PET-MAD (a learned potential) run on Σ5(310) copper grain boundary with sulfur segregated to interstitial site 1 in a 2-fold supercell finished: grain boundary segregation energy per defect = -0.516 eV, boundary energy γ = 0.745 J/m^2, excess volume per unit area = 0.566 angstrom
the mean of r2SCAN and BEEF-vdW run on O₂ on a one-atom-thick Pt overlayer on Ir(111) with 3/8 ML of O adatoms at sites away from the pair finished: activation energy for O₂ dissociation = 0.83 eV, O₂ dissociative chemisorption energy = 0.54 eV, φ of the starting surface before O₂ is added = 6.23 eV
the mean of r2SCAN and BEEF-vdW run on oxygen on a monolayer of Pt on Cu on Pt(111) at -0.5% strain finished: E_ads(O) at 1/4 ML = -0.745 eV, differential O chemisorption energy (1/4 → 1/2 ML) = -0.178 eV, swap energy of the two topmost layers of the oxygen-covered surface = -0.13 eV atom⁻¹
PET-MAD (a learned potential, unrelaxed) run on P for Si in plane 5 (site 1, with 1 Ge and 3 Si as neighbours) at a contact of amorphous Ti0.33(Si,Ge)0.67 on Si0.5Ge0.5, sample 4 finished: E_seg relative to the bulk = 0.0409 eV
PET-MAD (a learned potential) run on Σ5(210) tilt GB of Ir finished: boundary energy γ = 1.40 J/m^2, excess volume per unit area = 0.376 angstrom
r2SCAN (VASP, on a learned potential's structure, coarse mesh) run on Σ3(112) grain boundary in Rh with B at interstitial site 1 finished: grain boundary segregation energy per defect = -0.936 eV, boundary energy γ = 0.0839 J/m^2
r2SCAN (VASP, on a learned potential's structure) run on Si jump along O-Si⁴⁺-O around site 8 (Si-O-Si bond angles of 134° and 125°) in Si(001)/SiO₂ interface model A strained by +0.7% finished: formation energy (reference: atom in c-Si) = 4.28 eV, E_final − E_initial for the jump = -0.834 eV
PET-MAD (a learned potential) run on Ru(101̄2) GB with S_Ru at the expanded site finished: grain boundary segregation energy per defect = -0.202 eV, boundary energy γ = 0.55 J/m^2, excess volume per unit area = 1.11 angstrom